Crystal, Symmetry, Method, Density [g/cm³], Mean distance to the nearest neighbour [Å], Lattice constant a [Å], Lattice constant c [Å], Mean distance from the Zn site to its 6 nearest neighbours [Å]
NiO₂Zn, R3̄m, PBE, 6.657, 2.128, 3.025, 14.74, 2.149